First-principles data

GaCH3Te in P312
functional: HSE
theoretical band gap: 2.2 eV

Na2SnSe3 in Cmc21
functional: r²SCAN+rVV10
energy of formation: -0.9 eV/atom

PtThTe in P4/nmm
functional: r²SCAN+rVV10
theoretical band gap: 0.0 eV

GeS2 in No. 122
functional: r²SCAN
bulk modulus: 24 GPa
lab value: GeS2 (amorphous): bulk modulus 13.5 GPa

LiMgZnAlS4 in No. 82
functional: r²SCAN
hole self-trapping energy: 0.22 eV
depth of the self-trapped hole's level: 1.13 eV

K2Bi2Ti3O10 in Aea2
functional: r²SCAN+rVV10
holes' least distance to the next band, among the states near their edge: 0.00 eV
hole mass in the lightest direction: 2.52 mₑ
distance from the holes' edge to the other spin's: 0.00 eV
holes' distance to the next band at their edge: 0.24 eV

BaSr2Mg2Cu2As2P2 in No. 162
functional: HSE
theoretical least direct gap: 1.58 eV
density: 4.49 g/cm³

Fe2Pd5Pt2 in C2/m
functional: r²SCAN
net moment: 1.0 μB/atom